Relaxed structures from a DFT study of these cases:
- an N dangling bond (backed by two Ga and one Al) with O in place of the N near the interface of Si3N4 on the polar faces of Al0.25Ga0.75N
- an N dangling bond (backed by two Ga and one Al) near the interface of Si3N4 on the polar faces of Al0.25Ga0.75N

They can include metastable forms and reference structures, such as a clean host or a free molecule. Learned potentials proposed many of the starting structures, and made any amorphous part.

A periodic cell (Al20Ga55H20N145OSi50), relaxed in r2SCAN:
291
Lattice="11.4786 0 0 -0.4415 11.4701 0 -0.3003 -0.2072 23.7841" pbc="T T T"
H 7.279 10.321 0.015
N 10.201 1.197 0.472
N 0.054 6.654 0.538
N 9.177 4.412 0.68
N 6.987 1.98 0.781
N 3.828 2.722 0.834
N 0.751 3.523 0.837
N 6.087 5.031 0.767
N 10.586 9.676 0.823
N 4.284 11.067 0.773
N 1.641 0.398 0.948
N 3.095 5.828 0.938
N 8.296 7.375 0.915
N 5.219 8.05 0.903
O 2.111 8.917 1.01
N 7.471 10.423 1.002
Ga 8.742 2.495 1.239
Al 0.411 1.67 1.349
Ga 10.134 7.861 1.329
Al 9.259 10.964 1.308
Ga 6.534 0.275 1.418
Ga 3.357 0.9 1.438
Ga 5.686 3.191 1.395
Ga 10.954 4.876 1.398
Ga 7.834 5.573 1.443
Al 4.76 6.273 1.448
Ga 1.784 7.058 1.382
Al 0.862 10.17 1.431
Ga 2.576 4.11 1.45
Ga 6.976 8.635 1.536
Ga 3.898 9.337 1.507
N 8.789 2.516 3.248
N 9.225 10.938 3.227
N 0.358 1.757 3.266
N 10.963 4.848 3.309
N 10.099 7.845 3.289
N 0.85 10.087 3.342
N 6.524 0.207 3.365
N 3.489 0.958 3.384
N 5.661 3.323 3.353
N 2.576 4.062 3.398
N 7.823 5.549 3.365
N 4.822 6.331 3.369
N 1.731 7.11 3.377
N 6.943 8.614 3.444
N 3.899 9.324 3.429
Ga 1.681 0.45 3.925
Ga 10.097 1.243 3.937
Ga 6.996 2.014 3.927
Ga 9.2 4.287 3.948
Al 3.04 5.831 3.929
Ga 10.541 9.653 3.934
Ga 3.901 2.758 3.986
Ga 0.804 3.52 3.962
Al 6.085 5.058 3.972
Ga -0.038 6.611 3.994
Ga 8.329 7.345 3.974
Al 5.215 8.079 4.017
Al 2.132 8.86 3.99
Ga 7.453 10.436 3.964
Ga 4.342 11.149 4.037
N 1.692 0.464 5.896
N 10.096 1.228 5.891
N 6.986 1.958 5.899
N 3.894 2.753 5.928
N 0.774 3.546 5.917
N 9.251 4.301 5.898
N 6.105 5.044 5.856
N 2.998 5.845 5.851
N -0.034 6.559 5.943
N 8.333 7.361 5.91
N 5.191 8.13 5.894
N 2.162 8.853 5.896
N 10.532 9.652 5.884
N 7.42 10.457 5.917
N 4.367 11.131 5.986
Al 6.546 0.214 6.531
Ga 8.76 2.5 6.511
Ga 5.668 3.26 6.533
Ga 2.568 4.052 6.524
Al 10.981 4.802 6.522
Ga 7.872 5.558 6.496
Ga 4.773 6.32 6.52
Al 1.719 7.098 6.492
Ga 10.11 7.874 6.534
Ga 6.976 8.645 6.505
Al 3.891 9.366 6.523
Ga 0.83 10.146 6.548
Ga 9.208 10.918 6.543
Ga 3.452 0.967 6.565
Ga 0.383 1.74 6.559
N 6.536 0.216 8.435
N 10.991 4.79 8.417
N 7.826 5.553 8.431
N 1.725 7.096 8.381
N 6.945 8.626 8.448
N 3.921 9.329 8.413
N 3.421 1.002 8.527
N 0.416 1.701 8.53
N 8.757 2.502 8.453
N 5.63 3.284 8.491
N 2.61 4.006 8.485
N 4.827 6.315 8.477
N 10.105 7.911 8.474
N 0.845 10.192 8.522
N 9.211 10.915 8.494
Ga 9.198 4.312 9.029
Ga -0.04 6.603 9.028
Ga 8.314 7.359 9.016
Al 5.221 8.091 9.03
Ga 10.086 1.236 9.111
Ga 6.98 1.998 9.093
Al 3.898 2.757 9.105
Ga 0.841 3.517 9.135
Al 6.106 5.032 9.052
Ga 3.02 5.815 9.092
Ga 2.153 8.858 9.114
Ga 7.427 10.408 9.086
Ga 4.308 11.134 9.066
Al 1.717 0.454 9.17
Ga 10.558 9.693 9.19
N 6.128 5.001 10.945
N -0.018 6.642 10.95
N 8.342 7.38 10.924
N 5.21 8.087 10.917
N 3.902 2.765 11.004
N 9.193 4.312 10.952
N 2.964 5.841 11.038
N 7.43 10.411 11.047
N 4.262 11.049 11.006
N 1.686 0.454 11.095
N 10.068 1.295 11.055
N 7.038 1.98 11.064
N 0.817 3.495 11.134
N 2.179 8.806 11.081
N 10.557 9.754 11.21
Ga 10.966 4.867 11.528
Ga 6.464 0.167 11.591
Al 8.785 2.579 11.58
Ga 5.669 3.229 11.633
Ga 7.86 5.62 11.584
Ga 4.782 6.272 11.558
Ga 10.097 7.9 11.603
Ga 6.982 8.596 11.564
Al 3.927 9.268 11.608
Ga 3.475 0.968 11.713
Al 0.351 1.706 11.656
Al 1.669 7.07 11.677
Ga 2.603 4.057 11.785
Ga 9.13 11.025 11.759
Ga 0.943 10.117 11.87
H 0.227 1.506 13.233
H 3.718 1.123 13.29
N 6.093 0.008 13.423
N 8.941 2.945 13.387
N 10.791 5.201 13.454
N 8.073 5.77 13.499
N 5.006 6.11 13.455
N 1.393 7.151 13.549
N 9.99 7.818 13.496
N 6.978 8.283 13.451
N 4.056 8.694 13.557
N 5.575 3.142 13.727
N 2.952 4.276 13.659
N 9.021 -0.005 13.803
N 1.573 9.832 13.815
H 6.548 3.393 13.943
H -0.018 4.534 13.873
Si 9.146 4.565 13.936
Si 8.393 7.415 14.008
Si 5.487 7.619 14.045
H 4.259 9.628 13.952
Si -0.215 6.841 14.117
Si 4.554 4.657 14.213
H 0.442 2.651 14.294
Si 2.381 8.343 14.317
Si 5.604 1.343 14.45
H 9.321 10.971 14.355
Si 6.956 11.182 14.485
Si 8.838 1.721 14.566
N 0.549 3.389 15.003
N 7.259 1.384 15.146
Si 2.171 3.898 15.121
Si 0.894 10.605 15.109
N 1.524 0.807 15.377
N 10.668 10.649 15.532
N 9.2 4.32 15.604
N 3.37 2.738 15.709
N 8.463 7.856 15.715
N 4.657 0.464 15.771
N 10.093 1.836 15.77
N 5.686 7.655 15.756
N 6.587 10.176 15.789
N 4.708 4.836 15.945
N -0.385 6.791 15.869
Si 10.614 3.457 16.028
N 2.805 8.046 16.007
Si -0.102 0.808 16.137
Si 3.022 1.177 16.145
H 9.04 5.113 16.21
N 1.949 5.252 16.248
Si 7.034 8.588 16.297
Si 4.368 7.928 16.749
N 1.282 10.023 16.749
Si 4.539 3.345 16.84
Si 9.804 7.583 16.751
Si 5.267 10.864 16.779
H 6.427 2.069 16.926
Si 0.498 5.751 17.005
Si 3.442 5.393 17.055
Si -0.368 10.198 17.152
N 4.243 9.576 17.387
N 11.072 4.208 17.469
Si 2.506 9.165 17.453
N 5.7 2.369 17.582
H 6.81 6.046 17.696
N 2.595 1.352 17.793
N 10.298 8.916 17.794
N -0.147 0.315 17.862
N 9.398 6.433 17.944
N 6.856 0.121 18.031
N 4.053 6.701 17.953
N 7.083 8.766 18.011
N 3.494 4.003 18.056
H 2.038 0.614 18.198
N 0.605 6.744 18.441
H 8.749 2.137 18.494
Si 7.928 5.992 18.651
Si 7.372 10.359 18.736
Si 2.669 2.733 18.796
Si 10.06 3.886 18.909
Si 5.922 1.279 19.01
N 9.64 2.205 18.98
N 8.353 4.428 19.198
Si 10.568 6.512 19.229
N 2.103 8.847 19.187
Si 10.36 0.684 19.277
N 8.977 10.671 19.363
Si 10.109 9.296 19.497
Si 6.5 8.124 19.575
Si 4.272 6.278 19.676
N 4.983 -0.054 19.808
N 1.291 3.027 19.823
Si 1.605 7.266 19.792
N 10.926 4.976 19.935
N 3.801 2.306 19.992
N 5.423 4.905 20.022
N 2.563 5.856 20.127
N 7.497 6.861 20.106
N 4.892 7.924 20.125
N 6.397 2.48 20.233
N 9.895 7.772 20.171
N 6.638 9.754 20.175
Si 7.108 4.048 20.296
N 2.138 0.319 20.364
Si 1.716 10.062 20.434
Si 1.123 4.654 20.469
N -0.029 9.887 20.453
Si 4.891 3.372 20.613
Si 3.772 0.739 20.654
Si 4.782 9.741 20.653
Si 1.124 1.596 20.908
N 10.984 0.936 20.998
H -0.39 10.698 20.972
Si 8.695 7.376 21.326
N 0.701 7.362 21.397
H 0.178 8.237 21.372
N 3.143 9.888 21.512
Si 7.257 10.094 21.774
N 8.364 0.285 22.014
N 7.348 4.326 22.037
N 0.775 4.831 22.186
N 9.551 6.034 22.223
N 8.205 8.748 22.181
H 7.558 0.832 22.339
N 4.067 0.939 22.336
N 4.508 3.648 22.272
N 5.527 10.148 22.264
Si 9.805 1.257 22.37
N 1.663 2.295 22.397
N 10.106 3.038 22.379
H 5.47 6.146 22.395
Si -0.153 6.251 22.496
Si 8.959 4.41 22.688
Si 5.763 4.755 22.796
Si 4.035 10.817 22.804
Si 3.421 2.413 22.895
Si 0.368 3.351 22.896
H 10.249 9.451 23.582
H 7.942 7.327 23.687
H 4.944 7.904 23.665

A periodic cell (Al20Ga55H20N145OSi50, charge +2), relaxed in r2SCAN:
291
Lattice="11.4786 0 0 -0.4415 11.4701 0 -0.3003 -0.2072 23.7841" pbc="T T T"
H 7.272 10.312 0.013
N 10.201 1.197 0.464
N 0.051 6.656 0.533
N 9.175 4.412 0.676
N 6.984 1.979 0.779
N 3.827 2.723 0.83
N 0.748 3.524 0.834
N 6.083 5.03 0.761
N 10.585 9.676 0.816
N 4.28 11.07 0.77
N 8.292 7.373 0.912
N 5.216 8.051 0.896
N 1.642 0.404 0.962
N 3.087 5.826 0.953
O 2.109 8.917 0.997
N 7.468 10.421 0.997
Ga 8.74 2.497 1.243
Ga 10.127 7.864 1.333
Al 9.255 10.961 1.308
Ga 6.535 0.272 1.422
Ga 3.369 0.903 1.448
Al 0.397 1.68 1.354
Ga 5.686 3.193 1.4
Ga 10.949 4.876 1.402
Ga 7.833 5.574 1.446
Al 4.77 6.278 1.449
Ga 1.771 7.068 1.389
Al 0.857 10.159 1.431
Ga 2.568 4.097 1.457
Ga 6.974 8.634 1.539
Ga 3.897 9.337 1.508
N 8.788 2.515 3.243
N 9.223 10.938 3.223
N 0.358 1.756 3.263
N 10.962 4.848 3.308
N 10.098 7.845 3.287
N 0.85 10.091 3.336
N 6.522 0.208 3.363
N 3.485 0.959 3.384
N 5.66 3.321 3.351
N 2.575 4.065 3.397
N 7.821 5.548 3.363
N 4.816 6.33 3.363
N 1.731 7.11 3.372
N 6.941 8.613 3.443
N 3.897 9.325 3.425
Ga 1.679 0.45 3.936
Ga 10.094 1.24 3.938
Ga 6.996 2.013 3.932
Ga 9.197 4.287 3.95
Al 3.038 5.832 3.939
Ga 10.538 9.653 3.934
Ga 3.902 2.758 3.989
Ga 0.801 3.52 3.965
Al 6.084 5.057 3.973
Ga -0.042 6.61 3.995
Ga 8.327 7.344 3.975
Al 5.213 8.08 4.017
Al 2.132 8.863 3.991
Ga 7.452 10.434 3.965
Ga 4.343 11.147 4.039
N 1.692 0.463 5.899
N 10.096 1.228 5.888
N 6.986 1.958 5.899
N 3.892 2.753 5.928
N 0.774 3.545 5.917
N 9.25 4.3 5.897
N 6.103 5.044 5.856
N 2.996 5.844 5.854
N -0.033 6.559 5.941
N 8.333 7.36 5.908
N 5.189 8.128 5.893
N 2.161 8.852 5.894
N 10.532 9.652 5.882
N 7.419 10.456 5.915
N 4.366 11.132 5.985
Al 6.546 0.213 6.529
Ga 8.761 2.499 6.51
Ga 5.668 3.26 6.532
Ga 2.566 4.052 6.526
Al 10.98 4.802 6.52
Ga 7.872 5.558 6.493
Ga 4.773 6.32 6.52
Al 1.718 7.098 6.493
Ga 10.109 7.874 6.53
Ga 6.975 8.644 6.501
Al 3.89 9.365 6.522
Ga 0.829 10.145 6.548
Ga 9.208 10.918 6.539
Ga 3.452 0.966 6.565
Ga 0.381 1.739 6.559
N 6.536 0.214 8.434
N 10.991 4.789 8.418
N 7.826 5.553 8.431
N 1.725 7.095 8.384
N 6.944 8.624 8.445
N 3.921 9.329 8.413
N 3.422 1.002 8.529
N 0.417 1.701 8.531
N 8.758 2.501 8.453
N 5.63 3.283 8.493
N 2.61 4.006 8.488
N 4.826 6.314 8.48
N 10.105 7.909 8.472
N 0.846 10.193 8.524
N 9.212 10.916 8.491
Ga 9.198 4.31 9.022
Al 6.107 5.032 9.044
Ga -0.041 6.602 9.022
Ga 8.313 7.359 9.008
Al 5.222 8.091 9.024
Ga 10.087 1.235 9.107
Ga 6.982 1.996 9.084
Al 3.898 2.756 9.099
Ga 0.839 3.516 9.128
Ga 3.02 5.814 9.085
Ga 2.152 8.857 9.106
Ga 7.429 10.406 9.074
Ga 4.309 11.133 9.058
Al 1.718 0.455 9.168
Ga 10.558 9.692 9.179
N 6.13 5.001 10.944
N -0.018 6.641 10.949
N 8.342 7.381 10.921
N 5.211 8.085 10.916
N 3.903 2.764 11.009
N 9.193 4.311 10.95
N 2.968 5.838 11.046
N 7.434 10.408 11.039
N 4.263 11.047 11.004
N 1.692 0.457 11.104
N 10.071 1.296 11.055
N 7.039 1.976 11.062
N 0.82 3.497 11.138
N 2.178 8.803 11.08
N 10.558 9.753 11.205
Ga 10.963 4.867 11.517
Ga 4.789 6.273 11.543
Ga 6.469 0.16 11.572
Al 8.786 2.577 11.573
Ga 5.677 3.228 11.612
Ga 7.864 5.62 11.567
Ga 10.096 7.901 11.589
Ga 6.984 8.598 11.553
Al 3.926 9.266 11.595
Ga 3.484 0.963 11.704
Al 0.351 1.709 11.656
Al 1.667 7.069 11.665
Ga 9.133 11.024 11.741
Ga 2.605 4.053 11.759
Ga 0.939 10.116 11.849
H 0.229 1.528 13.24
H 3.782 1.141 13.294
N 6.101 -0.01 13.408
N 8.93 2.947 13.384
N 10.78 5.202 13.448
N 6.973 8.289 13.449
N 8.063 5.776 13.495
N 5.009 6.106 13.455
N 9.986 7.809 13.489
N 1.397 7.134 13.551
N 4.052 8.687 13.556
N 5.581 3.139 13.735
N 2.973 4.275 13.677
N 9.024 -0.006 13.798
N 1.562 9.816 13.812
H 6.561 3.376 13.938
H -0.032 4.532 13.861
Si 9.137 4.565 13.931
H 4.255 9.624 13.944
Si 8.386 7.422 14.005
Si 5.485 7.629 14.041
Si -0.222 6.833 14.113
Si 4.595 4.648 14.224
H 0.442 2.665 14.289
Si 2.381 8.34 14.308
H 9.326 10.969 14.344
Si 5.604 1.329 14.413
Si 6.962 11.172 14.473
Si 8.835 1.715 14.554
N 0.541 3.403 15.005
N 7.253 1.374 15.13
Si 2.146 3.931 15.141
Si 0.884 10.597 15.101
N 1.522 0.803 15.365
N 10.661 10.65 15.528
N 9.19 4.329 15.603
N 3.334 2.77 15.724
N 8.461 7.859 15.713
N 4.652 0.483 15.755
N 10.087 1.841 15.765
N 5.685 7.653 15.755
N 6.58 10.175 15.783
N -0.386 6.796 15.868
Si 10.6 3.463 16.028
N 4.724 4.838 15.953
N 2.807 8.044 16.006
Si -0.112 0.81 16.127
Si 3.019 1.176 16.12
H 9.028 5.126 16.203
N 1.952 5.274 16.258
Si 7.032 8.589 16.295
Si 9.802 7.588 16.749
Si 4.372 7.932 16.75
N 1.276 10.022 16.743
Si 4.552 3.354 16.843
Si 5.27 10.878 16.766
H 6.429 2.066 16.921
Si 0.485 5.759 17.008
Si 3.45 5.405 17.06
Si -0.374 10.203 17.148
N 4.23 9.589 17.365
N 11.07 4.214 17.468
Si 2.497 9.169 17.451
N 5.691 2.354 17.572
H 6.811 6.048 17.694
N 2.589 1.357 17.773
N 10.295 8.919 17.793
N -0.142 0.321 17.858
N 6.847 0.122 18.025
N 3.495 4.004 18.049
N 9.402 6.442 17.951
N 4.059 6.709 17.956
N 7.077 8.77 18.007
H 1.95 0.655 18.125
N 0.603 6.748 18.443
H 8.748 2.14 18.495
Si 7.93 5.992 18.648
Si 7.368 10.364 18.733
Si 2.67 2.728 18.794
Si 10.06 3.886 18.908
Si 5.91 1.274 19.012
N 9.642 2.208 18.976
N 8.359 4.432 19.199
Si 10.571 6.516 19.235
N 2.105 8.849 19.18
Si 10.36 0.69 19.275
N 8.975 10.678 19.354
Si 10.103 9.309 19.49
Si 6.504 8.133 19.572
Si 4.279 6.284 19.68
N 4.983 -0.065 19.805
N 1.306 3.029 19.827
Si 1.608 7.268 19.787
N 10.939 4.978 19.932
N 3.827 2.293 19.959
N 5.427 4.905 20.006
N 2.568 5.86 20.123
N 7.508 6.872 20.104
N 4.897 7.926 20.124
N 6.403 2.481 20.22
N 9.888 7.78 20.175
N 6.642 9.76 20.174
N 2.137 0.322 20.346
Si 7.118 4.044 20.296
N -0.032 9.886 20.449
Si 1.716 10.065 20.427
Si 1.137 4.655 20.475
Si 3.772 0.733 20.647
Si 4.894 3.372 20.607
Si 4.783 9.74 20.657
Si 1.121 1.592 20.908
N 10.983 0.934 20.994
H -0.396 10.69 20.979
Si 8.691 7.378 21.342
N 0.681 7.358 21.377
H 0.181 8.247 21.373
N 3.137 9.889 21.507
Si 7.255 10.104 21.776
N 8.359 0.291 22.008
N 7.346 4.325 22.031
N 0.78 4.831 22.186
N 9.552 6.031 22.215
N 8.201 8.754 22.182
H 7.556 0.836 22.345
N 4.065 0.94 22.326
N 4.502 3.648 22.259
N 5.523 10.15 22.26
Si 9.802 1.257 22.374
N 1.659 2.287 22.397
N 10.107 3.039 22.37
H 5.464 6.141 22.383
Si -0.158 6.248 22.503
Si 8.957 4.405 22.69
Si 5.761 4.753 22.795
Si 4.033 10.819 22.807
Si 3.42 2.411 22.895
Si 0.364 3.35 22.896
H 10.243 9.448 23.576
H 7.933 7.324 23.686
H 4.944 7.905 23.66

A periodic cell (Al20Ga55H20N145OSi50, charge +1, net moment 1 μB), relaxed in r2SCAN:
291
Lattice="11.4786 0 0 -0.4415 11.4701 0 -0.3003 -0.2072 23.7841" pbc="T T T"
H 7.277 10.311 0.016
N 10.2 1.198 0.469
N 0.054 6.655 0.537
N 9.176 4.413 0.68
N 6.985 1.98 0.779
N 3.827 2.723 0.834
N 0.751 3.523 0.836
N 6.085 5.031 0.769
N 10.586 9.675 0.823
N 4.282 11.07 0.772
N 1.641 0.398 0.945
N 3.094 5.827 0.937
N 8.295 7.373 0.917
N 5.218 8.05 0.904
O 2.111 8.916 1.009
N 7.469 10.421 1.001
Ga 8.74 2.495 1.24
Al 0.41 1.669 1.349
Ga 10.133 7.861 1.331
Al 9.258 10.962 1.308
Ga 6.534 0.275 1.419
Ga 3.354 0.9 1.441
Ga 5.686 3.189 1.399
Ga 10.954 4.875 1.4
Ga 7.833 5.573 1.446
Ga 1.785 7.058 1.384
Al 0.862 10.169 1.43
Ga 2.575 4.111 1.454
Al 4.758 6.274 1.452
Ga 6.975 8.634 1.539
Ga 3.897 9.337 1.508
N 8.787 2.514 3.248
N 9.224 10.936 3.227
N 0.357 1.755 3.266
N 10.962 4.846 3.31
N 10.098 7.842 3.291
N 0.85 10.085 3.343
N 6.523 0.205 3.366
N 3.488 0.956 3.386
N 5.659 3.32 3.356
N 2.575 4.059 3.401
N 7.822 5.546 3.368
N 4.82 6.328 3.372
N 1.73 7.108 3.379
N 6.942 8.611 3.447
N 3.898 9.322 3.429
Ga 1.679 0.448 3.925
Ga 10.096 1.24 3.935
Ga 6.995 2.012 3.927
Ga 9.199 4.284 3.948
Al 3.038 5.829 3.93
Ga 10.54 9.65 3.932
Ga 3.9 2.755 3.987
Ga 0.803 3.517 3.962
Al 6.084 5.055 3.973
Ga -0.039 6.608 3.994
Ga 8.328 7.342 3.973
Al 5.213 8.077 4.017
Al 2.131 8.858 3.989
Ga 7.452 10.433 3.963
Ga 4.341 11.146 4.036
N 1.691 0.459 5.898
N 10.095 1.224 5.89
N 6.985 1.954 5.901
N 3.892 2.748 5.932
N 0.773 3.541 5.92
N 9.25 4.296 5.9
N 6.103 5.039 5.86
N 2.996 5.84 5.856
N -0.035 6.555 5.945
N 8.332 7.356 5.911
N 5.189 8.124 5.897
N 2.161 8.848 5.898
N 10.53 9.648 5.884
N 7.419 10.452 5.918
N 4.366 11.127 5.988
Al 6.545 0.209 6.528
Ga 8.759 2.495 6.507
Ga 5.667 3.255 6.53
Ga 2.566 4.047 6.522
Al 10.979 4.798 6.519
Ga 7.871 5.554 6.493
Ga 4.771 6.315 6.518
Al 1.718 7.093 6.491
Ga 10.109 7.87 6.529
Ga 6.974 8.64 6.501
Al 3.889 9.362 6.521
Ga 0.828 10.141 6.544
Ga 9.207 10.914 6.537
Ga 3.45 0.961 6.562
Ga 0.381 1.735 6.555
N 6.535 0.209 8.435
N 10.989 4.785 8.419
N 7.823 5.548 8.432
N 1.725 7.088 8.386
N 6.942 8.619 8.448
N 3.919 9.323 8.415
N 3.42 0.995 8.53
N 0.415 1.695 8.531
N 8.756 2.496 8.453
N 5.629 3.277 8.495
N 2.608 3.999 8.491
N 4.823 6.308 8.483
N 10.103 7.904 8.474
N 0.844 10.185 8.522
N 9.21 10.91 8.492
Ga 9.195 4.305 9.022
Al 6.106 5.027 9.046
Ga -0.043 6.597 9.023
Ga 8.312 7.354 9.009
Al 5.219 8.085 9.025
Ga 10.085 1.229 9.106
Ga 6.981 1.99 9.083
Al 3.897 2.747 9.095
Ga 0.835 3.51 9.124
Ga 3.018 5.807 9.086
Ga 2.15 8.852 9.107
Ga 7.427 10.401 9.076
Ga 4.308 11.127 9.059
Al 1.714 0.447 9.165
Ga 10.556 9.687 9.18
N 9.19 4.306 10.95
N 6.126 4.996 10.948
N -0.02 6.636 10.95
N 8.34 7.374 10.921
N 5.206 8.077 10.917
N 3.904 2.752 11.008
N 7.431 10.402 11.041
N 4.262 11.039 11.005
N 1.684 0.447 11.098
N 10.068 1.29 11.055
N 7.038 1.972 11.062
N 0.817 3.49 11.138
N 2.964 5.825 11.055
N 2.176 8.794 11.081
N 10.556 9.746 11.204
Ga 10.959 4.863 11.52
Ga 4.786 6.268 11.548
Ga 6.467 0.155 11.578
Al 8.785 2.572 11.574
Ga 5.676 3.221 11.61
Ga 7.863 5.616 11.575
Ga 10.093 7.896 11.594
Ga 6.981 8.591 11.555
Al 3.923 9.259 11.6
Ga 3.474 0.947 11.707
Al 0.348 1.7 11.654
Ga 2.606 4.034 11.741
Al 1.663 7.063 11.672
Ga 9.132 11.016 11.745
Ga 0.936 10.106 11.856
H 0.23 1.534 13.238
H 3.723 1.119 13.286
N 6.109 -0.002 13.414
N 8.93 2.943 13.384
N 10.773 5.201 13.448
N 6.97 8.28 13.446
N 8.054 5.768 13.499
N 4.986 6.108 13.462
N 9.984 7.813 13.491
N 1.4 7.117 13.556
N 4.049 8.687 13.556
N 5.59 3.135 13.748
N 2.992 4.24 13.696
N 9.034 -0.012 13.797
N 1.557 9.807 13.813
H 6.574 3.373 13.931
H -0.041 4.532 13.863
Si 9.13 4.563 13.934
H 4.249 9.623 13.947
Si 8.387 7.415 14.006
Si 5.481 7.63 14.046
Si -0.228 6.835 14.115
Si 4.624 4.651 14.243
H 0.448 2.673 14.29
Si 2.378 8.332 14.321
H 9.336 10.965 14.347
Si 5.643 1.33 14.436
Si 6.973 11.166 14.477
Si 8.849 1.711 14.556
N 0.537 3.414 15.002
N 7.275 1.371 15.144
Si 0.89 10.598 15.103
Si 2.127 3.951 15.171
N 1.53 0.806 15.357
N 10.668 10.655 15.529
N 9.184 4.324 15.605
N 3.322 2.793 15.726
N 8.458 7.859 15.712
N 4.662 0.502 15.752
N 10.101 1.843 15.761
N 5.683 7.656 15.755
N 6.583 10.175 15.786
N -0.391 6.797 15.867
Si 10.597 3.468 16.033
N 4.736 4.844 15.963
N 2.804 8.044 16.01
Si -0.102 0.812 16.131
Si 3.026 1.179 16.111
H 9.023 5.121 16.206
N 1.951 5.29 16.262
Si 7.032 8.588 16.301
N 1.282 10.029 16.743
Si 9.798 7.591 16.753
Si 4.37 7.945 16.75
Si 5.274 10.879 16.776
H 6.442 2.077 16.927
Si 4.569 3.367 16.859
Si 0.481 5.772 17.017
Si 3.451 5.418 17.067
Si -0.368 10.204 17.152
N 4.236 9.597 17.368
N 11.074 4.22 17.466
Si 2.501 9.174 17.455
N 5.707 2.371 17.577
H 6.814 6.051 17.693
N 2.6 1.372 17.762
N 10.295 8.924 17.791
N -0.134 0.327 17.857
N 9.399 6.441 17.947
N 6.854 0.13 18.026
N 3.491 4.004 18.039
N 4.066 6.717 17.958
N 7.078 8.772 18.01
H 1.959 0.668 18.108
N 0.6 6.759 18.444
H 8.738 2.147 18.517
Si 7.928 5.998 18.653
Si 7.371 10.367 18.735
Si 2.671 2.732 18.8
Si 10.06 3.894 18.911
Si 5.919 1.28 19.02
N 9.647 2.213 18.968
N 8.355 4.433 19.197
Si 10.565 6.522 19.238
N 2.107 8.854 19.182
Si 10.363 0.693 19.276
N 8.978 10.682 19.351
Si 10.107 9.304 19.497
Si 6.503 8.132 19.581
Si 4.278 6.292 19.689
N 4.985 -0.053 19.804
N 1.299 3.034 19.817
Si 1.604 7.274 19.794
N 10.931 4.983 19.932
N 3.823 2.303 19.966
N 5.42 4.906 20.01
N 2.566 5.861 20.114
N 7.496 6.865 20.107
N 4.894 7.934 20.13
N 6.405 2.485 20.23
N 9.891 7.783 20.174
N 6.642 9.763 20.174
N 2.139 0.331 20.34
Si 7.114 4.053 20.3
N -0.027 9.896 20.444
Si 1.717 10.073 20.426
Si 1.124 4.66 20.472
Si 4.897 3.373 20.616
Si 3.773 0.738 20.65
Si 4.782 9.748 20.657
Si 1.124 1.599 20.906
N 10.985 0.942 20.992
H -0.388 10.704 20.967
Si 8.693 7.382 21.333
N 0.701 7.365 21.392
H 0.181 8.242 21.372
N 3.14 9.903 21.504
Si 7.256 10.104 21.778
N 8.362 0.293 22.009
N 7.347 4.332 22.036
N 0.777 4.834 22.184
N 9.553 6.038 22.22
N 8.2 8.755 22.181
H 7.558 0.84 22.341
N 4.065 0.946 22.329
N 4.505 3.651 22.267
N 5.524 10.156 22.261
Si 9.804 1.261 22.375
N 1.664 2.299 22.391
N 10.107 3.042 22.376
H 5.465 6.144 22.392
Si -0.152 6.254 22.5
Si 8.959 4.413 22.69
Si 5.761 4.756 22.802
Si 4.033 10.824 22.807
Si 3.419 2.416 22.899
Si 0.367 3.354 22.897
H 10.25 9.449 23.582
H 7.938 7.324 23.689
H 4.943 7.901 23.667
